Simulation summary

At the r2SCAN+U level, PbV2O7 (C2) (element: O) shows an E_f(V_O) at the surface of -0.64 eV. According to r2SCAN+U, KBa5BiZn3Ge5O21 (#4) (element: O) has an E_f(V_O) at the surface of -0.77 eV. According to r2SCAN, monoclinic LaTaO4 (P21/c) has an E_f(V_O) at the surface of 6.22 eV. At the r2SCAN+U level, CaV2O4 (Fddd) shows an E_f(V_O) at the surface of 5.39 eV. At the r2SCAN level, beta′-gadolinium molybdate shows an E_f(V_O) at the surface of 4.34 eV. According to r2SCAN, LaTa2VO9 (Pna21) (element: O) has an E_f(V_O) at the surface of 2.68 eV. At the r2SCAN level, LaBiO4 (#13) (element: O) shows an E_f(V_O) at the surface of 0.02 eV. According to r2SCAN, PoO2 (Pbca) (element: O) has an E_f(V_O) at the surface of 2.86 eV. At the r2SCAN+U level, FeAsO4 (iron(III) arsenate) (#152) (element: O) shows an E_f(V_O) at the surface of 0.92 eV. According to r2SCAN+U, W2O3(PO4)2 (P21/c) (element: O) has an E_f(V_O) at the surface of 3.02 eV. According to r2SCAN+U, Li2NiO3 (C2/c) has an E_f(V_O) at the surface of 0.37 eV. According to r2SCAN+U, Mn2Ti3SnO12 (#4) has an E_f(V_O) at the surface of 0.57 eV.